According to r2SCAN meta-GGA, MoTa3 (P4/nmm, No. 129) has a CIE 1976 lightness of 77, an a* (CIELAB colour) of 0.00, a CIELAB b* of 1 and a chroma (C*_ab) of 1.
At the r2SCAN meta-GGA level, La3TaPd12 (P4/mmm) shows an average net Bader charge per La atom of 1.46 e, an average net Bader charge per Ta atom of 1.59 e and an average net Bader charge per Pd atom of -0.50 e.
According to r2SCAN shifted to the HSE06 gap, N8Si5Yb2 (Cc, No. 9) has a n_∞ of 2.14, a high-frequency dielectric constant of 4.56, a real part of the complex refractive index at 589 nm of 2.29, an optical birefringence (λ → ∞) of 0.042, a birefringence value (Δn) at λ = 589 nm of 0.081 and a direct optical absorption onset E_onset at 1 μm⁻¹ of 2.29 eV.
At the r2SCAN meta-GGA level, Ag4CuMg3 (I4/mmm, No. 139) shows an absorption cross section per particle volume (C_abs/V) for a small sphere immersed in water, 400 to 700 nm of 21 μm²/μm³ and an absorption cross section per particle volume (C_abs/V) for a small sphere immersed in water, 700 to 1350 nm of 0.88 μm²/μm³.